TiHf2N2 (R3m)
functional: PET-MAD-S 1.6 (machine-learned potential)
elastic modulus C11: 287.6 GPa
elastic modulus C12: 80.78 GPa
elastic modulus C13: 97.98 GPa
elastic modulus C33: 369.4 GPa
elastic modulus C44: 7.04 GPa

CdSrCs2Cl6 (Fm-3m)
functional: PET-MAD-S 1.6+D3(BJ) (machine-learned potential)
softest optical mode frequency at q = 0 (negative if unstable): -59.71 1/cm